Computed values

[r²SCAN+rVV10//rev-vdW-DF2] surface reaction AlCl₃I* → AlCl₃* + I* over θ-CuAl₂(101) (Al/Cu termination) (remark: this method puts whole depositions too far uphill): reaction energy (each species adsorbed separately) = -0.91 eV
[RPBE//r²SCAN+rVV10] 3C-SiC(001)-2×1 with the rest of the surface covered by H, reaction Cl* + H* → HCl(g) (recombinative desorption) at the two atoms of one dimer (Si-Cl and Si-H), 1.52 nm² cell (remark: not checked against measurements): reaction energy (to the separated products) = 3.16 eV
[HSE06-D3(BJ)//r²SCAN+rVV10] H-covered AlN(0001), reaction SiH2Cl2(g) + H* → SiH2Cl* + HCl(g) (exchange with a surface group; the molecule's Si atom gives one of its own H atoms to the leaving group, and takes the surface's) at a surface Al atom, H on three top atoms in four, 1.00 nm² cell (remark: not checked against measurements; other bonds change too): reaction energy (from the separated reactants to the separated products) = -1.01 eV
[RPBE//r²SCAN+rVV10] hydroxylated α-Al₂O₃(0001) with 15.3 bridging OH/nm², reaction O-H* + O-SiH2(NEt2)* → (O)2SiH2* + HNEt2 (later ligand exchange; following O-H* + SiH2(NEt2)2 → O-SiH2(NEt2)* + HNEt2; the grafted Si is bonded to one O of the surface), 1.37 nm² cell (remark: not checked against measurements): reaction energy (to the separated products, at the best site found) = -0.49 eV
[rev-vdW-DF2] the reaction CH3C(C)C(CH)CH3* → CH3C(C)C(C)CH3* + H* on Al/Ru-terminated RuAl(110) (remark: not checked against measurements): reaction energy (each species adsorbed separately) = -0.33 eV
[RPBE//r²SCAN+rVV10] otherwise H-covered Si(001)-(2×1) with SB steps (rebonded), reaction SiH2CH3* + H* → SiH2* + CH4(g) (elimination from an adsorbed fragment; the group's CH3 leaves with the other site's H) at two neighbouring rebonded atoms at a step's foot (Si-SiH2CH3 and Si-H), 4.73 nm² cell (remark: not checked against measurements; other bonds change too; the path's product lies well above the lowest): reaction energy (to the separated products) = 1.17 eV, reaction energy (to the adsorbed products, before desorption) = 1.27 eV, desorption energy of the gaseous product = -0.10 eV
[rev-vdW-DF2] elementary step Rh(CH₂CHCH₂)₃* + H* → Rh(CH₂CHCH₂)₂* + CH₃CHCH₂* on Rh(100) (remark: this method puts whole depositions too far uphill; a bond is so stretched that an adsorbate may be little more than its pieces): reaction energy (each species adsorbed separately) = -0.32 eV
[RPBE//rev-vdW-DF2] reaction Hf(N(CH3)2)4(NH)* + H* → Hf(N(CH3)2)3(NH)* + HN(CH3)2* on Hf/N-terminated HfN(100) (remark: this method puts whole depositions too far uphill): reaction energy (each species adsorbed separately) = -0.20 eV
[r²SCAN+rVV10] unpassivated monoclinic HfO₂(1̄11) surface, reaction SiMe3Cl → SiMe3* + Cl* (dissociative adsorption), 1.31 nm² cell (remark: not checked against measurements; the product has a lower form): reaction energy (from the separated reactants to the product) = -2.21 eV
[rev-vdW-DF2] the reaction SiFI2* → SiI2* + F* on Si-terminated Mo5Si3(110) (remark: not checked against measurements): reaction energy (each species adsorbed separately) = 0.03 eV
[rev-vdW-DF2] the reaction SiH3N(CH3)2* → N(CH3)2* + SiH3* on Ru/Si-terminated CsCl-type RuSi(110) precovered with 14.4 Si per nm², 0.97 nm² cell (remark: not checked against measurements; the surface itself rearranges): reaction energy (each species adsorbed separately) = -0.33 eV
[optB88-vdW//rev-vdW-DF2] *CH₃CHOH → *CH₃COH + *H over Pt(111) (remark: not checked against measurements): reaction energy (each species adsorbed separately) = -0.29 eV